Calculated properties

optB88-vdW//rev-vdW-DF2 predicts that the elementary step MoOCl$_{3}$* + * → MoCl$_{3}$* + O* on Mo(321) (remark: the same calculation in rev-vdW-DF2 missed its lab check; it probably has a faster way to split; a reactant or product has no intact minimum; further bonds break past the saddle) has an activation barrier relative to the adsorbed reactant of 0.50 eV and an E$_{a}$,app (from the gas-phase reactant) of -5.85 eV.
r2SCAN+rVV10//rev-vdW-DF2 predicts that Ru(C$_{2}$H$_{4}$)_ads → Ru_ads + C$_{2}$H$_{4}$_ads on ruthenium (0001) (remark: the same calculation in rev-vdW-DF2 missed its lab check) has an activation barrier relative to the adsorbed reactant of 0.59 eV.
rev-vdW-DF2 predicts that the reaction Ir(acac)3* → Ir(acac)2* + acac* on Ir(111) precovered with 3.7 NH per nm² (1.61 nm² cell, acac: acetylacetonate) (remark: this method missed its lab check on clean surfaces' barriers; the search may have missed a lower arrangement of the layer) has an activation barrier relative to the adsorbed reactant of 1.55 eV and an E$_{a}$,app (from the gas-phase reactant) of 0.38 eV.
RPBE//rev-vdW-DF2 predicts that cyclo[C(CH$_{2}$CH$_{3}$)(O)CHCHCHCH]* + * → cyclo[C(CH$_{2}$CH$_{3}$)(O)CHCCHCH]* + H* over Rh(211) has an activation barrier relative to the adsorbed reactant of 1.19 eV.
RPBE//rev-vdW-DF2 predicts that the reaction AlH2(Me-amd)* → AlH2* + Me-amd* on Al-terminated θ-CuAl2(001) (Me-amd: N,N'-dimethylacetamidinate) (remark: DFT didn't follow the whole path) has an activation barrier relative to the adsorbed reactant of 0.31 eV and an E$_{a}$,app (from the gas-phase reactant) of -0.34 eV.